[PBEsol+SOC] Na2FeH4 in I4/mmm (remark: doubtful): net spin moment = 0.15 μB per atom
[MACE-MPA-0 (machine-learned potential)] ordered Hf0.125Zr0.875 in Immm: average volume per atom = 23.0 Å3/atom
[evGW@r2SCAN] Rb2SrSn2S4 in C2/m, -1% biaxial strain in the (001) plane: calculated band gap = 1.96 eV
[DD-PBE0] CuPN2 in I-42d: calculated minimum direct energy gap = 3.546 eV, median of the optical transition energies = 9.793 eV
[r2SCAN] HfTiIr4Zn2 in I-4m2, +0.8% biaxial strain in the (001) plane: a-axis lattice constant = 6.223 Å, c = 12.33 Å, theoretical density = 15.67 g/cm³, mean distance to the closest neighbouring atom = 2.663 Å, shortest Zn–X distance (X in the first shell) = 2.652 Å, distance from Zn to its farthest first-shell neighbor = 3.141 Å
[r2SCAN] CsCl3 in R-3m: single-crystal elastic constant C44 = -1.84 GPa
[PBEsol] Rb3Cl2Br in P-3m1, on the lattice of K3Cl2Br: minimum optical phonon frequency ω_min at the Γ point (imaginary modes negative) = 68.02 1/cm, mean clamped-ion dielectric constant = 2.646, isotropically averaged refractive index n(λ → ∞) = 1.627, Δn (ne − no) = -0.002
[LDA] LiInC in P63/mmc: average electron effective mass = 0.06 m_e
[r2SCAN+rVV10] BiIn2FeO6 in R3 (remark: not the ground state): calculated band gap = 1.27 eV
[PET-OMat-S (machine-learned potential)] Sr2LuBiO6 in C2/m, -1.6% biaxial strain in the (010) plane: average volume per atom = 14.7 Å3/atom
[rVV10] ordered WS1.5Se0.5 in R3m: calculated band gap = 0.75 eV
[PET-OMat-S (machine-learned potential)] Sc3CoAg2 in P4/mmm, +0.75% biaxial strain in the (001) plane: average volume per atom = 18.7 Å3/atom
[LDA] Na2MoF6 in P-31m, +0.75% biaxial strain in the (10-10) plane: calculated band gap = 0.00 eV
[PBEsol] Ag3TeSe4 in Cmmm, +1% uniaxial strain along [001], other dimensions held: energy relative to the unstrained structure = 0.728 meV per atom, σ_uniaxial (tensile > 0) = 1.078 GPa
[r2SCAN] Cu2CdSiTe4 in Ama2, +6.75% shear strain between [100] and [010] (remark: doubtful): average electron effective mass = 0.27 m_e
[HSE06] NbRu2Mg in Fm-3m: average volume per atom = 14.9 Å3/atom
[GW (G0W0@PBEsol)] LaPd2Sb in Fm-3m: calculated band gap = 0.00 eV
[r2SCAN] KPtAu3C6N6 in P312: average volume per atom = 18.3 Å3/atom
[SevenNet-l3i5 (machine-learned potential)] Sc6AsP2Sb3 in C2/m, -1.5% biaxial strain in the (010) plane: energy relative to the unstrained structure = 3.651 meV per atom, direction-averaged in-plane stress σip (positive for tension) = -1.772 GPa
[PET-OMAD-S (machine-learned potential)] Pd5GeP in P4/mmm: E_f = -0.50 eV per atom
[PBEsol+DMFT] Rh2Pt5 in C2/m, -1% uniaxial strain along [100]: largest long-lived d-shell local moment in the paramagnetic state = 0.256 μ_B, largest instantaneous d-electron local moment = 1.309 μ_B, mass enhancement m*/m = 1.119
[HSE12] MnCoZn4 in Immm: average volume per atom = 14.5 Å3/atom
[PBEsol] PbWF6 in R-3: average volume per atom = 17.6 Å3/atom
[PBEsol] CrRu in Pm-3m: density of states N(E) averaged over approximately EF ± 0.2 eV = 1.435 states/eV per atom, Fermi-surface average of vF = 2.966 10⁵ m/s, spin polarisation of the electronic states near the Fermi level = 67.73 %, isotropic shear modulus μ (Hill approximation) = 56.36 GPa, Young's modulus (Voigt–Reuss–Hill average) = 157.7 GPa, single-crystal elastic constant C11 = 272.3 GPa
[HSE06] BaSr2Ca3O6 in C2: theoretical density = 3.811 g/cm³, mean distance to the closest neighbouring atom = 2.294 Å, a-axis lattice constant = 10.74 Å, unit-cell parameter b = 5.984 Å, c = 7.171 Å, angle β between the conventional lattice vectors a and c = 90.32 °
[r2SCAN] Sc5GaTe4 in I4/m, at 0.5 GPa: average volume per atom = 24.7 Å3/atom
[HSE06] MnAl12 in Im-3: calculated band gap = 0.00 eV
[r2SCAN] GdNbSe4 in C2/c: density of states N(E) averaged over approximately EF ± 0.4 eV = 0.111 states/eV per atom, spin polarisation of the electronic states near the Fermi level = 8.16 %, largest on-site spin moment = 6.776 μ_B
[r2SCAN+rVV10] Rb2LiNF6 in Fm-3m: average electron effective mass = 1.84 m_e
[MACE-MPA-0 (machine-learned potential)] Sc4RuNi2Zn in R-3m: single-crystal elastic constant C44 = 50.48 GPa, VRH Poisson's ratio = 0.299, speed of sound (longitudinal, polycrystalline) = 5.327 km/s, polycrystalline transverse sound velocity = 2.851 km/s, Debye temperature from elastic wave velocities = 370.2 K
[B3LYP] Na2Sb2TeSe3 in P1: calculated band gap = 1.84 eV
[r2SCAN] Ti3Co4Al in P4/mmm: calculated band gap = 0.00 eV